Simulation summary

Q: What does RPBE//rev-vdW-DF2 give for the CHCCHCHCCH2C + O → CCH2CCHCHCC + OH reaction with all species adsorbed on Ir(100)?
A: The activation barrier from the separately adsorbed reactants is 1.43 eV.

Q: What does HSE06 on r2SCAN geometries give for an In atom (bonded to 6 O; 3.93 Å from the defect) (the higher in coupling of 2 such) at an O vacancy with one H 2.8 Å away (charge -1; as H on metal; the missing O was bonded to 2 In, 1 Ga and 1 Zn; the metals nearest to the vacant site are In at 1.5 Å, In at 2.1 Å, Zn at 2.2 Å, Ga at 2.2 Å and Ga at 3.4 Å) in a-In–Ga–Zn–O with cation ratio In:Ga:Zn = 3:1:2 (remark: such values missed their lab check, which had only other elements; a learned potential made the glass; metals trap two of the electrons, and in HSE06 such forms are almost never as stable as charge +1)?
A: The quadrupole coupling C_Q of ¹¹⁵In is 411 MHz.

Q: What does GGA-PBEsol give for the band of the symmetric C-H stretch of CH3 bonded to Ge (one mode per cell) at the reacting site before the step CH3* + H* → CH4(g) (at two bonded surface atoms (Ge-CH3 and Ge-H)) on otherwise H-saturated Si(110) surface (slab model with a cell area of 1.3 nm²) (remark: not checked against measurements; rough, from few k-points)?
A: The infrared intensity (per cell, summed over both in-plane directions) is 0.2 km/mol.

Task: estimate the ωB97M-V//ωB97X-D3(BJ) result for GaH2–N(SiMe3)2 bond cleavage in gaseous GaH2[N(SiMe3)2], releasing N(SiMe3)2 (hmds: bis(trimethylsilyl)amido) (remark: not checked against measurements).
Answer: bond dissociation energy at 0 K 4.10 eV

Task: estimate the GGA-PBEsol result for monoclinic (P21/c) Hf0.5Zr0.5O2 with Y on 3.12% of the cation sites and F on 1.56% of the anion sites (stress-free, one quasi-random Zr16Hf15YO63F cell).
Answer: mean static permittivity (at fixed strain) 19.2, lowest principal static permittivity (at fixed strain) 15.8, middle principal static permittivity (at fixed strain) 20.0 and highest principal static permittivity (at fixed strain) 21.8

Q: What does a mean-field microkinetic model on RPBE//rev-vdW-DF2 (worse than guessing on published processes) give for ruthenium thermal ALD on Ru(10-11), metal precursor dicarbonyl(cyclopentadienyl)(ethyl)ruthenium(II), co-reactant O2 (doses: 10 Pa for 2 s then 100 Pa for 10 s, with 5 s purges) (remark: this model missed its lab check; the model has no sink for the precursor's carbon, so any that stays limits growth; saturation is unsure, as dense layers rebuild the surface; no growth of Ru, with solid RuO2 favoured; that may be false, as this functional puts deposition too far uphill)?
A: The net Ru growth per cycle (100 °C) is 0.00 atoms/nm².

Task: estimate the r²SCAN result for polar orthorhombic (Pca21) ZrO2 with Ce on 12.5% of the cation sites ((001) film at 0% biaxial strain, one quasi-random Zr28Ce4O64 cell, lowest unconstrained path found for polarization reversal in 32 formula units) (remark: not checked against measurements).
Answer: switching barrier 23.1 meV per formula unit

Q: What does r²SCAN give for an O atom (neighbours Ga at 1.86 Å (which has 4 O), Zn at 1.93 Å (4 O), Zn at 2.10 Å (4 O), Ga at 2.14 Å (3 O); 2.77 Å from the defect) at an O vacancy holding one H (charge -1; as H on metal; the missing O was bonded to 3 Ga; nearest metals Ga at 1.5 Å, Ga at 1.9 Å, Ga at 2.0 Å, Zn at 2.5 Å and Zn at 3.4 Å) in amorphous Ga-Zn oxide (Ga:Zn = 1:2) (remark: such values missed their lab check; a learned potential made the glass; it may ionize in a larger cell; metals trap two of the electrons, and in HSE06 such forms are almost never as stable as charge +1)?
A: The quadrupole coupling C_Q of ¹⁷O is -2.43 MHz and the field-gradient asymmetry η is 0.55.

Q: What does optB88-vdW//rev-vdW-DF2 give for the MoSi2(110) surface step SiHI3(a) → SiHI2(a) + I(a) (tetragonal phase, Mo/Si-terminated) (remark: the same calculation in rev-vdW-DF2 missed its lab check; it probably has a faster way to split; further bonds break past the saddle)?
A: The activation barrier from the adsorbed reactant is 0.31 eV and the energy of the transition state relative to the gas-phase reactant is -2.76 eV.

Task: estimate the LAK on r2SCAN geometries result for an In atom (bonded to 5 O; 3.17 Å from the defect) at interstitial H (charge -1; as H on metal; nearest metals Zn at 1.7 Å, Zn at 1.7 Å, In at 3.2 Å, In at 3.2 Å and Zn at 3.5 Å) in a-In–Ga–Zn–O with cation ratio In:Ga:Zn = 2:1:2 (remark: such values missed their lab check, which had only other elements; a learned potential made the glass; usually not the lowest form at this charge).
Answer: quadrupole coupling C_Q of ¹¹⁵In 306 MHz

Q: What does ωB97X-D3(BJ) give for the abstraction Si(OCH3)4(g) + CH3(g) → Si(OCH2)(OCH3)3(g) + CH4(g)?
A: The activation entropy at 298 K and 1 bar (from separated reactants, doublet path) is -131.2 J/(mol K) and the zero-point contribution to the activation enthalpy (from separated reactants, doublet path) is -2.5 kJ/mol.

Task: estimate the rev-vdW-DF2 result for the reaction Pt(cyclo[C(CH2)CHCHCHCH])(CH3)3* → Pt(CH3)3* + cyclo[C(CH2)CHCHCHCH]* on Pt(111) (remark: this method puts whole depositions too far uphill; an adsorbate's ring lies on the surface, and has nearly left its metal).
Answer: reaction energy (each species adsorbed separately) -1.23 eV

Task: estimate the RPBE//r2SCAN+rVV10 result for the reaction SiH3CH3(g) + H* → SiH2CH3* + H2(g) (exchange with a surface group; the two bonds swap partners) at a surface Ge atom on H-passivated Ge(001)-(2×1) (2.56 nm² simulation cell) (remark: not checked against measurements).
Answer: activation barrier (from the adsorbed state) 2.28 eV, transition-state energy (relative to the separated reactants) 2.48 eV, reverse barrier (from the adsorbed products) 2.53 eV and overall barrier (largest rise from any state to a later one, desorption included) 2.48 eV

Task: estimate the r2SCAN ΔSCF on r2SCAN+rVV10 geometries result for a surface Co atom (bonded to 7 Si, and to Ti of the adsorbate; 0.5 Å below the adsorbate-free surface's top heavy atom) beside intact adsorbed TiI4 on bare CoSi2(111), ending in a Si-Co-Si trilayer (coverage 0.91 per nm²) (remark: its lab check passed, but had no case like this; partly dissociated, with a bond stretched by over 18%; at best metastable, as a reacted form is lower).
Answer: core-level Co 2p3/2 binding-energy shift (relative to the substrate's own line) 0.29 eV, initial-state part of the Co 2p3/2 shift (relative to the substrate's own line) 0.45 eV and final-state (screening) part of the Co 2p3/2 shift (relative to the substrate's own line) -0.16 eV

Task: estimate the RPBE on rescaled r2SCAN geometries (VASP) result for La solute atom at an Au lattice site, coherent TB on (111), in Au (Fm-3m, #225) (relative to the bulk site) (remark: not checked against measurements).
Answer: site energy (0.0 Å from the fault's middle, in hexagonal stacking) -0.066 eV and site energy (2.4 Å from the fault's middle, in cubic stacking) -0.043 eV

Q: What does RPBE give for diffusion of the pair of substitutional Mn and a vacancy on Ni sites in bulk MnP-type NiSi (remark: not checked against measurements)?
A: The migration barrier is 2.23 eV.

Task: estimate the PBEsol (partly with r2SCAN force constants) + T-matrix result for Ge on Mg's site in MgO (Fm-3m) (charge +2) (remark: not checked against measurements; the defect's scattering is probably a little low; a charged defect's resonance can depend on the cell's size).
Answer: lowest resonant phonon-scattering frequency (sharp or broad, from the scattering phase shifts) 11 THz

Q: What does r²SCAN give for BaF2 (Fm-3m, #225) (CaF2-type, under pure shear stress on (111) along [11-2]) (remark: past the first instability in r2SCAN)?
A: The shortest F-F distance (among the unstrained crystal's neighbours, at the highest stress) is 2.52 Å, the longest F-F distance (among the unstrained crystal's neighbours, at the highest stress) is 3.44 Å, the shortest Ba-F distance (among the unstrained crystal's neighbours, at the highest stress) is 2.58 Å and the longest Ba-F distance (among the unstrained crystal's neighbours, at the highest stress) is 2.93 Å.

Task: estimate the r2SCAN+rVV10 result for I41/amd TiO2 (anatase) as a freestanding (101) slab 6 cation layers thick (2×1 surface cell, unpassivated surfaces, 1 Ca_Ti and 1 V_O per 39 Å² supercell, dopants in the central layers of the slab) (remark: not checked against measurements).
Answer: mean effective coordination number of Ca 5.7, mean bond length of Ca 2.242 Å, mean Bader charge of Ca 1.57 e, shortest distance from Ca to O vacancy 4.00 Å and mean change in the bond vectors far from the dopants 0.03 Å

Q: What does r2SCAN+rVV10 give for cubic zinc-blende ZnO with Al substituted on 8.33% of the cation sites and 4.17% of the cation sites left vacant for charge compensation (zero stress, one Zn42Al4O48 special quasirandom structure (SQS))?
A: The lattice constant a is 4.517 Å.

Q: What does r²SCAN give for W_i in amorphous Si3N4 (charge state +2, EF at midgap, averaged over the lowest-energy site of each cell) (remark: not checked against measurements; a learned potential made the glass; the guest binds to a flaw of the glass in some cells; the glass settled further in some cells)?
A: The solution energy (against bulk W) is 4.01 eV and the solution energy (against a free W atom) is -3.92 eV.

Task: estimate the ωB97M-V//r2SCAN+rVV10 result for the reaction Zr(acnac)* + 3 F* → Zr vacancy + ZrF3(acnac)(g) (acnac = 4-iminopent-2-en-2-olate) at a top Zr atom (originally bonded to 6 F; already out on the surface, 6.4 Å from its lattice site) on fluorine-terminated m-ZrO2(-111) with a F surface density of 18.0 nm⁻² (reconstructed surface, 1.33 nm² cell) (remark: not checked against measurements; includes a rearrangement of the surface; the surface has many rebuilt forms, and lower ones may exist; the surface is metastable, as it has a lower form).
Answer: desorption energy of the etch product 3.43 eV

Q: What does DFT-LDA give for a SrTiO3–SrZrO3 perovskite superlattice with (110) orientation (alternating 3 and 1 cation layers, zero stress, space group P21, pseudocubic axes with a ≤ b) (remark: not checked against measurements)?
A: The lattice constant a is 3.881 Å, the lattice constant b is 3.937 Å, the lattice constant c is 3.914 Å, the volume per formula unit is 59.81 Å³, the mean bond angle at the anions that join octahedra is 165.6 degrees and the largest deviation of a cell angle from 90° is 0.1 degrees.

Task: estimate the r²SCAN result for the Si_{Zr}-Nb_{Zr} complex in monoclinic ZrO2 (P21/c, #14) (charge state +1).
Answer: Bader charge of Zr (one atom 2.9 Å from the defect's centre) 2.68 e, Bader charge of O (one atom 3.1 Å from the defect's centre) -1.25 e, Bader charge of O (one atom 3.3 Å from the defect's centre) -1.30 e, Bader charge of O (one atom 3.6 Å from the defect's centre) -1.48 e, Bader charge of O (one atom 3.7 Å from the defect's centre) -1.27 e and Bader charge of O (one atom 3.8 Å from the defect's centre) -1.25 e

Task: estimate the rev-vdW-DF2 result for the band of the W-F stretch of F bonded to W (one mode per cell) at the reacting site before the step WF4* → WF3* + F* (earlier: WF6 dissociates at its bond to F, then the fragment gives F to the face) on bare Mo(110) (1.1 nm² cell).
Answer: mean length of the stretching bonds 1.871 Å

Task: estimate the HSE06 on r2SCAN geometries result for an In atom (bonded to 5 O at 2.05 to 2.16 Å) in amorphous In2O3 (non-defective cell, melt-quench realization 6) (remark: such values missed their lab check, which had only other elements; a learned potential made the glass).
Answer: quadrupole coupling C_Q of ¹¹⁵In -135 MHz

Task: estimate the r2SCAN on HSE06 geometries result for the Se_{As}-N_{As} complex in zincblende GaAs (F-43m, #216) (q = 0, S = 1/2, approximate Cs symmetry) (remark: this charge is never the stable one; the cell is far too small for this state).
Answer: net spin on all the As atoms 0.38 electrons, net spin on all the Ga atoms 0.54 electrons, net spin on all the N atoms 0.07 electrons and net spin on all the Se atoms 0.02 electrons

Task: estimate the r2SCAN+rVV10//rev-vdW-DF2 result for MoI4 on Si-terminated Mo3Si(110) with 5.9 I atoms per nm² preadsorbed (periodic surface cell of 1.35 square nanometres) (remark: the same calculation in rev-vdW-DF2 missed its lab check on clean surfaces).
Answer: adsorption energy (negative if bound) -0.60 eV

Q: What does HSE06 on r2SCAN geometries give for an O atom (bonded to 4 In; 2.96 Å from the defect) at interstitial H (charge +1; as a hydroxyl; nearest metals In at 2.5 Å, Ga at 2.6 Å, Zn at 2.6 Å, In at 2.6 Å and In at 2.7 Å) in a-In–Ga–Zn–O with cation ratio In:Ga:Zn = 3:1:1 (remark: such values missed their lab check; a learned potential made the glass)?
A: The quadrupole coupling C_Q of ¹⁷O is 2.78 MHz.

Task: estimate the HSE06 ΔSCF on r2SCAN+rVV10 geometries result for an N atom (in C6H18N3Ti; bonded to 2 C and Ti; one of 2 alike) of the adsorbed product of the step O-H* + Ti(NMe2)4 → O-Ti(NMe2)3* + HNMe2 on (010)-oriented β-Ga2O3 with a hydroxylated surface (terminal OH: 5.8 × 10¹⁴ cm⁻², bridging OH: 5.8 × 10¹⁴ cm⁻²) (at a coverage of 0.73/nm²) (remark: not checked against measurements; the product may have lower forms).
Answer: core-level N 1s binding-energy shift (relative to N bonded to 2 C and Ti in gaseous Ti(NMe2)4) -0.17 eV

Q: What does rev-vdW-DF2 give for the reaction AlH2(iPr-amd)* → AlH(iPr-amd)* + H* on Co(0001) (iPr-amd: N,N'-diisopropylacetamidinate) (remark: this method puts whole depositions too far uphill)?
A: The reaction energy (each species adsorbed separately) is -0.01 eV.

Task: estimate the TASK result for near-interfacial O_i defect in an a-HfO2/a-In2O3 stack (3.1 Å from interface 1 in a-HfO2, bonded to 3 Hf for q = 0 and to 3 Hf for q = -2) (remark: one site in one model; includes a wider rearrangement of the stack; the defect moves or rebonds away from this site; not converged with the cell's size; its depth differs with its charge; the same calculation in HSE06 missed its lab check).
Answer: effective correlation energy U (charge -1) -1.44 eV